{"compound": "gaseous RhCl(CO)2", "system": "name: dicarbonylchlororhodium", "method": "CCSD(T)//ωB97X-D3(BJ)", "remark": "not checked against measurements", "IP_vert [eV]": 9.64, "ionization energy (adiabatic) [eV]": 9.42, "VEA [eV]": 1.79, "electron affinity E(optimized neutral) − E(optimized anion) [eV]": 2.30, "vertical electron detachment energy of the anion [eV]": 2.78}
{"compound": "gaseous SiH2(NEtMe)", "system": "name: (ethylmethylamido)dihydridosilicon", "method": "r²SCAN-D4//ωB97X-D3(BJ)", "remark": "not checked against measurements", "IP_vert [eV]": 6.98, "ionization energy (adiabatic) [eV]": 6.33, "VEA [eV]": 0.23, "electron affinity E(optimized neutral) − E(optimized anion) [eV]": 0.97, "vertical electron detachment energy of the anion [eV]": 1.76}